S diffusion along the Σ3(112)[1-10] symmetric tilt GB in fcc Ir | RPBE (remark: the same calculation in r2SCAN missed its lab check) | energy of S in the substitutional position above its ground-state configuration there 0.00 eV | energy of substitutional S paired with an Ir-site vacancy, relative to the lowest-energy S state there 0.66 eV | relative energy of the S interstitial or interstitialcy, referenced to the most stable S state there 0.68 eV
S diffusion along the Rh(111)/N-terminated WC-type TaN(0001) coincidence interface, 16:13 supercell match, relative rotation 13.9°, with the strain (1.5% and 1.5%) applied to TaN | r2SCAN meta-GGA (remark: this method missed its lab check; an idealized interface) | energy of S in the substitutional position above its ground-state configuration there 0.00 eV | energy of substitutional S paired with an Rh-site vacancy, relative to the lowest-energy S state there 0.05 eV
S diffusion along the coincidence interface of Cu(001) with TiN(001), 13:9 supercell match, relative rotation 33.7°, with the strain (1.5% and 1.5%) applied to TiN | r2SCAN meta-GGA (remark: this method missed its lab check; an idealized interface) | energy of S in the substitutional position above its ground-state configuration there 0.01 eV | energy of substitutional S paired with an Cu-site vacancy, relative to the lowest-energy S state there 0.00 eV | relative energy of the S interstitial or interstitialcy, referenced to the most stable S state there 0.22 eV